gaseous OsOCl⁺, triplet, cation of: chlorooxoosmium / ωB97X-D3(BJ) (remark: a ground state's spin is unsure) / harmonic wavenumber (mode 1 of 3 in ascending order) 139 cm-1 / harmonic wavenumber (mode 2 of 3 in ascending order) 493 cm-1 / harmonic wavenumber (mode 3 of 3 in ascending order) 1145 cm-1
Ta(CH3O)2(NH)* → Ta(CH3O)2N* + H* on the N-terminated ε-TaN(10-11) surface / harmonic transition-state theory on RPBE//rev-vdW-DF2 / log10 of the forward rate constant in s⁻¹ (200 °C) 3.5 / log10 of the forward rate constant in s⁻¹ (300 °C) 5.1 / log10 of the forward rate constant in s⁻¹ (400 °C) 6.3 / log10 of the backward rate constant in s⁻¹ (300 °C, per site at unit coverages) -1.1
amorphous In-Ga-Zn-O (In:Ga:Zn = 2:3:1), O atom (bonded to 1 In and 2 Ga at 1.83 to 2.09 Å), pristine structure from quench run 1 / HSE06 on r2SCAN geometries (remark: such values missed their lab check; a learned potential made the glass) / quadrupole coupling C_Q of ¹⁷O 4.71 MHz
NH2/NH-terminated β-Si3N4(0001) (6.0 NH2/nm², 6.0 NH/nm²), etch step (*N)2(*NH)Si(SH) + HF(g) + H2O(g) → (*N)2(*NH)SiF + H2O(g) + H2S(g) (HF replacing SH, with H2O as the proton's relay), supercell cross-section 1.50 nm² / HSE06-D3(BJ)//r2SCAN+rVV10 with a CCSD(T) cluster correction (remark: not checked against measurements) / reaction energy (from the separated reactants to the separated products) -0.85 eV / reaction energy (from the separated reactants to the adsorbed products, before desorption) -1.47 eV / desorption energy of both gaseous products 0.62 eV
PtSi (Pnma), antisite disorder, long-range order parameter 0.76, where 1 is ordered and 0 random / r2SCAN on PBEsol geometries (remark: the perfect host distorts too; the lattice partly rebuilt itself on relaxing; a cell changed shape, which a film might not allow) / rough share of the projected density of states at the Fermi level (on Si) 22 % / rough share of the projected density of states at the Fermi level (on Pt) 78 %
(010) surface of α-MoO3 with 5.4 HF per nm² adsorbed on the clean surface, removal of one surface atom as H2O(g), 1.29 nm^2 surface supercell / HSE06//r2SCAN+rVV10 (remark: not checked against measurements; a rebuilt layer, which a real surface needn't reach; an upper bound; the slab may be too thin) / removal energy (at the easiest site found, with any ligands taken from the surface) 0.84 eV
Sr–Ba pair (neutral atoms, isolated), lowest state found, impact parameter b = 0, vs. Ecm / scalar-relativistic MP2 (remark: not checked against measurements; less sure, as one determinant describes the pair poorly) / distance of closest approach (at 3 eV) 2.599 Å
Mo(HCl)NCl2 adsorbed on Mo/N-terminated β-Mo2N(001) / rev-vdW-DF2 (remark: a bond is so stretched that an adsorbate may be little more than its pieces) / net Bader charge on the adsorbate -1.00 e / work function change on adsorption (one adsorbate per 1.08 nm²) 0.00 eV / highest harmonic wavenumber of the adsorbate 2194 cm-1
the reaction CCCH2CH(O)O* + O* → CCCHCH(O)O* + OH* on W(110) / harmonic transition-state theory on rev-vdW-DF2 (remark: this method missed its lab check on barriers) / log10 of the forward rate constant in s⁻¹ (200 °C, per site at unit coverages) -8.0 / log10 of the forward rate constant in s⁻¹ (300 °C, per site at unit coverages) -4.3 / log10 of the forward rate constant in s⁻¹ (400 °C, per site at unit coverages) -1.7 / log10 of the backward rate constant in s⁻¹ (300 °C, per site at unit coverages) 7.7
gas-phase reaction Pb(NMe2)3 → Pb(NMe2)2 + NMe2 / PBE0-D3(BJ) (remark: not checked against measurements) / bond dissociation enthalpy at 298 K 63.9 kJ/mol / reaction entropy at 298 K and 1 bar 180 J/(mol K)
one Al atom on free-standing monolayer h-BN with a V_B + 3 O complex (single B vacancy, 3 rim atoms replaced by O), as adsorbed, periodic sheet model with 71 atoms / r2SCAN+rVV10 / highest filled level relative to the vacuum (on the atom's side) -3.13 eV / lowest empty level relative to the vacuum (on the atom's side) -1.69 eV
AlMe3 adsorbed on bare amorphous Al2O3, adsorbed as the whole molecule, 0.90 per square nanometre / RPBE-D3//r2SCAN+rVV10 (remark: not checked against measurements; one small patch, and a learned potential made the glass; counts from the monomer, though the vapour can be largely dimers; at best metastable, as a reacted form is lower in r2SCAN+rVV10) / adsorption energy (negative if bound) -2.25 eV
substitutional aluminum (Al_Ga) with additional fluorine near the a-Al2O3/a-InGaZnO4 heterointerface, 0.4 Å from interface 1 on the amorphous InGaZnO4 side / HISS (remark: one site in one model; includes a wider rearrangement of the stack; the same calculation in HSE06 missed its lab check) / transition level above valence band of amorphous InGaZnO4 (+2/-1) 2.21 eV / transition level above valence band of amorphous InGaZnO4 (+1/-1) 1.86 eV
the aqueous cleavage of the Si-Si bond of SiF3-SiH3 (a cluster model of silicon) by HF2⁻, 3 further explicit waters, etchant at 1 mol/L, associative path / DLPNO-CCSD(T)/CBS//B3LYP-D4 plus ωB97M-V/SMD solvation (remark: this method missed its lab check) / Gibbs energy barrier at 25 °C (largest rise from the reactants or any minimum reached first) 66.7 kJ/mol / log10 of the Eyring rate per bond in s⁻¹ (25 °C, 1 mol/L of etchant) 1.1
zinc-blende ZnSe, titanium interstitial defect / HSE06 hybrid DFT / distance from the Ti atom to its nearest neighbour, Se (charge +3) 2.44 Å / distance from the Ti atom to its nearest neighbour, Zn (charge +2) 2.71 Å / distance from the Ti atom to its nearest neighbour, Zn (charge +1) 2.66 Å
fluorinated bixbyite In2O3(111) with 3.4 bridging F per nm², after 2.3 O per nm² were each swapped for 2 F, 1.78 nm^2 surface supercell / r2SCAN+rVV10 (remark: a rebuilt layer, which a real surface needn't reach; from a provisional projection) / mean ICOHP of the intact back bonds to F, O before the modification (surface In bonded to 1 F of the added atoms) -3.49 eV / mean ICOHP of the intact back bonds to F, O after the modification (surface In bonded to 1 F of the added atoms) -3.51 eV